With r²SCAN+rVV10, we obtain for Mn₂GeSe₅ (space group P1̄) a density of 5.37 g/cm³, an energy above competing phases of 61 meV/atom, a cohesive energy of 3.60 eV/atom and a states at Fermi level of 0.37 per eV per atom.

With r²SCAN+rVV10, we obtain for ZrWTe4 (space group Cm) a density of 7.66 g/cm³, an energy above competing phases of 73 meV/atom, a cohesive energy of 4.58 eV/atom and a states at Fermi level of 0.31 per eV per atom.

With r²SCAN+rVV10, we obtain for RuLaF₇ (space group P2/c) a density of 5.59 g/cm³, an energy above competing phases of 26 meV/atom and a cohesive energy of 4.99 eV/atom.

With r²SCAN+U, we obtain for MnCoLiO₄ (space group Imma) a density of 4.73 g/cm³.

Calculations on Ti₂OSe₂ (space group I4/mmm) with r²SCAN+rVV10 yield a density of 4.67 g/cm³, an energy above competing phases of 67 meV/atom, a cohesive energy of 5.55 eV/atom and a states at Fermi level of 0.07 per eV per atom.

Calculations on Bi₄CaSr₃Fr₄ (space group P4̄2m) with r²SCAN+rVV10 yield a density of 5.75 g/cm³ and an energy above competing phases of 4 meV/atom.

With r²SCAN+rVV10, we obtain for La2PNSe4 (space group P21) a density of 5.49 g/cm³, an energy above competing phases of 50 meV/atom and a cohesive energy of 5.03 eV/atom.

With r2SCAN, we obtain for BaZrNbSe5 (space group P-1) a density of 5.11 g/cm³, an energy above competing phases of 40 meV/atom, a cohesive energy of 4.90 eV/atom and a states at Fermi level of 0.17 per eV per atom.

Calculations on Mn2O3 (space group C2/c) with r²SCAN+U yield a density of 5.05 g/cm³ and an energy above competing phases of 42 meV/atom. As measured, Mn2O3 (phase not stated) has a density of 5 g/cm³.

Calculations on MoNa₃O₄F (space group Pnma) with r²SCAN+rVV10 yield a density of 3.17 g/cm³, an energy above competing phases of 25 meV/atom and a cohesive energy of 4.80 eV/atom.

With r²SCAN+rVV10, we obtain for SrTe (space group I4̄3m) a density of 5.32 g/cm³, an energy above competing phases of 246 meV/atom and a cohesive energy of 4.02 eV/atom. Measurements on SrTe (Fm-3m) find a cohesive energy of 165 kcal/mol. Measurements on SrTe (rock-salt, Fm-3m) find a density of 4.83 g/cm³.

With r2SCAN, we obtain for Cu₃Co₂La (space group Cmmm) a density of 8.21 g/cm³, a cohesive energy of 4.21 eV/atom and a states at Fermi level of 0.472 per eV per atom.

With r²SCAN+rVV10, we obtain for Pd2SnRuTe6 (space group Pnma) a density of 8.10 g/cm³, an energy above competing phases of 53 meV/atom, a cohesive energy of 3.73 eV/atom and a states at Fermi level of 0.32 per eV per atom.

With r²SCAN+U, we obtain for Co₁₃Cu₅O₂₄ (space group P1) a density of 6.10 g/cm³.

Calculations on WSi₂ (space group Pnma) with r2SCAN yield a density of 9.42 g/cm³, an energy above competing phases of -101 meV/atom, a cohesive energy of 6.08 eV/atom and a states at Fermi level of 0.08 per eV per atom. Experiment gives WSi2 (C11b, I4/mmm) a density of 9870 kg/m³.

With r2SCAN, we obtain for Si4CN4 (space group Pna21) a density of 3.14 g/cm³ and a cohesive energy of 6.06 eV/atom.

With r2SCAN, we obtain for ReHfBa₂N₅ (space group Cmcm) a density of 7.85 g/cm³, an energy above competing phases of -90 meV/atom and a cohesive energy of 5.86 eV/atom.

Calculations on Ag₂Sr₂O₃ (space group Cc) with r2SCAN yield a density of 5.46 g/cm³, an energy above competing phases of 133 meV/atom and a cohesive energy of 4.23 eV/atom.

With r2SCAN, we obtain for ZrTi2NbMoN5 (space group R3m) a density of 7.11 g/cm³, an energy above competing phases of 162 meV/atom, a cohesive energy of 6.50 eV/atom and a states at Fermi level of 0.24 per eV per atom.

Calculations on TiP3N6 (space group P-62c) with r²SCAN+rVV10 yield a density of 3.14 g/cm³, an energy above competing phases of 308 meV/atom, a cohesive energy of 4.93 eV/atom and a states at Fermi level of 0.14 per eV per atom.

With r2SCAN, we obtain for PtCaOF₂ (space group Pmmm) a density of 7.14 g/cm³, an energy above competing phases of 95 meV/atom, a cohesive energy of 5.13 eV/atom and a states at Fermi level of 0.11 per eV per atom.

Calculations on Mn₇Se₈ (space group C2/m) with PBEsol yield a density of 6.38 g/cm³, an energy above competing phases of 38 meV/atom and a states at Fermi level of 0.43 per eV per atom.

With r²SCAN+rVV10, we obtain for BiGaO₅C (space group C2/m) a density of 6.90 g/cm³, an energy above competing phases of 4 meV/atom and a cohesive energy of 5.12 eV/atom.

Calculations on Be₂SiON₂ (space group P6₃mc) with r2SCAN yield a density of 3.15 g/cm³, an energy above competing phases of 27 meV/atom and a cohesive energy of 6.01 eV/atom.

Calculations on ZnBa₂O₃ (space group Cmcm) (spin-restricted) with r2SCAN yield a density of 5.92 g/cm³ and a cohesive energy of 4.75 eV/atom.

With r²SCAN+rVV10, we obtain for GeNbSbO₅ (space group P2₁) a density of 5.53 g/cm³, an energy above competing phases of 103 meV/atom and a cohesive energy of 5.54 eV/atom.

Calculations on In3O5 (space group P1) with r2SCAN yield a density of 6.66 g/cm³, an energy above competing phases of 85 meV/atom and a cohesive energy of 4.33 eV/atom.

Calculations on MgSb4Te4 (space group R3m) with r²SCAN+rVV10 yield a density of 5.84 g/cm³, an energy above competing phases of 75 meV/atom and a cohesive energy of 2.78 eV/atom.

With r²SCAN+rVV10, we obtain for Al₂MgS₄ (space group Pmmn) (spin-restricted) a density of 2.65 g/cm³ and a cohesive energy of 4.46 eV/atom.

Calculations on Cs₂O₈Cl₂ (space group Cmmm) with r2SCAN yield a density of 2.53 g/cm³, an energy above competing phases of 337 meV/atom and a cohesive energy of 2.65 eV/atom. Experimentally, Cs2O8Cl2 (Pnma) has a density of 3.327 g/cm³ (298 K).

Calculations on Mo₂O₂BrCl₅ (space group P2₁) with r²SCAN+U+rVV10 yield a density of 3.38 g/cm³ and an energy above competing phases of 52 meV/atom.

Calculations on Ir₂RuTi₂SiO₁₂ (space group Cmmm) with r²SCAN+U yield a density of 7.32 g/cm³, an energy above competing phases of 73 meV/atom and a states at Fermi level of 0.13 per eV per atom.